Simulation summary

compound  space group  system  experiment  theory  result
theta-manganese mononitride  -  +1.6% biaxial strain in the (001) plane  unstrained MnN (θ, tetragonally distorted rocksalt, I4/mmm): ordered moment 3.3 μB (for Mn, 298 K, neutron powder diffraction)  r2SCAN meta-GGA  DOS within ~0.4 eV of E_F 0.296 states/eV per atom; highest zone-center phonon frequency of the computed cell 572.1 cm⁻¹; maximum atom-resolved spin moment 3.484 μB; ΔE vs. the undeformed cell 5.762 meV/atom; average in-plane normal stress (+ tensile, − compressive) 6.190 GPa
monoclinic Ca2La4CoNi3  Cm  -  -  r2SCAN meta-GGA  DOS within ~0.4 eV of E_F 0.861 states/eV per atom; highest zone-center phonon frequency of the computed cell 169.9 cm⁻¹; mixing energy relative to CaLa2Ni2 and CaLa2Co2 in the Cmmm structure 4.057 meV/atom
orthorhombic VPd2Zn  Cmmm  -  -  HSEsol  DOS within ~0.4 eV of E_F 0.419 states/eV per atom
monoclinic Ba3Pd3Zn3GaSi2  Cm  -  -  r2SCAN meta-GGA  DOS within ~0.4 eV of E_F 0.535 states/eV per atom
trigonal ReMo3S4Se2Te2  P3m1  -  -  rVV10  DOS within ~0.4 eV of E_F 0.312 states/eV per atom; Hill-averaged shear modulus G_H 26.35 GPa; E_VRH 67.46 GPa; stiffness matrix element C11 145.8 GPa; stiffness matrix element C12 67.07 GPa; stiffness matrix element C13 13.86 GPa
triclinic PbTiSe3  P-1  -  -  r2SCAN meta-GGA  DOS within ~0.4 eV of E_F 0.273 states/eV per atom; highest zone-center phonon frequency of the computed cell 331.4 cm⁻¹
Sr3ZnCuO5  Imm2  -  -  DFT-LDA  DOS within ~0.4 eV of E_F 0.077 states/eV per atom
monoclinic NbSnS4  C2/m  -  -  vdW-DF2  DOS within ~0.4 eV of E_F 0.371 states/eV per atom